{"compound": "Cu5Zn3", "space_group": "No. 123", "method": "r²SCAN", "density of states at the Fermi level [per eV per atom]": 0.25}
{"compound": "MnAl2AsO8", "space_group": "No. 65", "method": "r2SCAN+U", "density of states at the Fermi level [per eV per atom]": 0.26}
{"compound": "BaMg6Cd2", "space_group": "P4/mmm", "method": "r²SCAN", "density of states at the Fermi level [per eV per atom]": 0.43}
{"compound": "BaIrIn5", "space_group": "No. 123", "method": "r²SCAN", "density of states at the Fermi level [per eV per atom]": 0.32}
{"compound": "La3Al9Ge2", "space_group": "No. 71", "method": "r²SCAN", "density of states at the Fermi level [per eV per atom]": 0.38}
{"compound": "rock salt zirconium monocarbide", "space_group": "No. 225", "method": "r²SCAN", "density of states at the Fermi level [per eV per atom]": 0.13}
{"compound": "Co4In", "space_group": "No. 87", "method": "r²SCAN", "density of states at the Fermi level [per eV per atom]": 0.71}
{"compound": "Sc12Ni6Ag", "space_group": "No. 204", "method": "r²SCAN", "density of states at the Fermi level [per eV per atom]": 0.98}
{"compound": "BaPtIn6", "space_group": "P4/mmm", "method": "r²SCAN", "density of states at the Fermi level [per eV per atom]": 0.31}
{"compound": "LaAuSn2", "space_group": "No. 11", "method": "r²SCAN", "density of states at the Fermi level [per eV per atom]": 0.19}
{"compound": "AlTa3S6", "space_group": "No. 193", "method": "r²SCAN", "density of states at the Fermi level [per eV per atom]": 0.030}
{"compound": "KCu4F8", "space_group": "C2/m", "method": "r2SCAN+U", "density of states at the Fermi level [per eV per atom]": 0.99}